| compound | symmetry | system | method | remark | work function [eV] |
|---|---|---|---|---|---|
| Au-Sn compound Au8Sn | I4/mmm | (001) facet, 8.2 Å film | r²SCAN+SOC | - | 4.97 |
| Zr3RhPd2Al3 | P-62m | (10-10) surface, 6.2 Å film | r²SCAN+rVV10 | - | 3.62 |
| MgPtCuIn | F-43m | (110) surface, 9.0 Å film | PBEsol | doubtful | 4.14 |
| VPtS2Se2 | C2/m | 2D form, 2 layers | r²SCAN | - | 5.71 |
| Hf-Nb-Ru compound Hf5NbRu6 | Immm | (001) facet, 6.8 Å film | PBEsol | - | 4.43 |
| Pt8Ag | P-31m | (0001) surface, 13.6 Å film | MS1 | - | 5.74 |
| yttrium zinc selenide (Y6ZnSe5) | C2/m | (010) facet, 6.1 Å film | vdW-DF2 | - | 3.36 |
| Sc2Mn2Ga2C | C2/m | (100) surface, 4.3 Å film | HSE06 | - | 3.78 |
| Ag-In-Bi compound AgInBi | F-43m | (110) facet, 12.0 Å film | LDA | - | 4.50 |
| Pd-Cu-Zn-Al compound PdCuZnAl | P4mm | (110) facet, 6.4 Å film | TASK | - | 4.42 |
| Ta-Pd-Cu compound TaPd2Cu | P4/mmm | (110) facet, 10.0 Å film | rev-vdW-DF2 | - | 4.71 |
| Ir-Pd-Ga compound Ir2PdGa3 | P4/mmm | (110) facet, 10.3 Å film | r²SCAN | - | 4.97 |
| VCu2 | P6/mmm | (10-10) surface, 14.3 Å film | r²SCAN+rVV10 | - | 5.17 |
| V-Mo compound V3Mo4 | I4/mmm | (100) facet, 6.1 Å film | HSE06 | - | 3.94 |
| Zr2CoSi | Pmc21 | (010) surface, 15.9 Å film | MS-PBEl | - | 3.62 |
| InBiO2 | P63/mmc | (10-10) surface, 11.6 Å film | HISS | doubtful | 3.71 |
| Ba2SrCa | P4mm | (110) surface, 13.5 Å film | WC | - | 1.03 |
| La-Pd-Ag compound LaPd5Ag2 | I4/mmm | (100) facet, 10.4 Å film | AM05 | - | 3.96 |
| L21 HfNi2Al(110) surface | - | 6.4 Å film | HSE06 | - | 3.92 |
| Pd3InSn | C2/m | (100) surface, 14.6 Å film | r²SCAN | - | 4.26 |
| calcium silver nitride (Ca2AgN) | Cmcm | (001) facet, 4.9 Å film | PBEsol | - | 2.73 |
| La-Ga compound La9Ga4 | I4/m | (101) facet, 14.0 Å film | PBEsol | - | 2.84 |
| SnAsSe3 | R3m | sheet, 2 layers | r²SCAN+D3(BJ) | - | 5.12 |
| Mg-Sc-Pd-Sn compound MgSc2Pd4Sn | R-3m | (11-20) facet, 11.4 Å film | HISS | - | 3.98 |